According to r2SCAN+U shifted to the HSE06 gap, Ba₂NdMoO₆ (C2/m) has a RI (long-wavelength limit) of 2.21, a high-frequency dielectric constant of 4.87, a 589 nm refractive index of 2.28, a long-wavelength birefringence of 0.053, a birefringence Δn at 589 nm of 0.055 and a direct optical absorption onset E_onset at 1 μm⁻¹ of 3.06 eV.